Formula	Space group	Case	Theory	Result
Pd12AuBi3	P4/mmm	-	DFT (r2SCAN)	density of states within about 0.4 eV of the Fermi energy 0.472 states/eV per atom
ZrNb2MoS8	P3m1, #156	-	hybrid DFT (HSE06)	density of states within about 0.4 eV of the Fermi energy 0.196 states/eV per atom; electron spin polarization in an energy window around EF -47.89 %; highest spin magnetic moment among all atomic sites 0.618 Bohr magnetons
In2CrTeO8	Cmmm, #65	-	DFT (PBEsol)	magnetization M 0.17 μB/atom
Mg2Sc6C	Fm-3m, #225	V_{Sc}^{×} center, supercell of 36 atoms	DFT (r2SCAN)	average outward relaxation of the first-neighbor shell around the defect 0.174 angstrom; maximum displacement of a host atom from its unrelaxed position 0.174 angstrom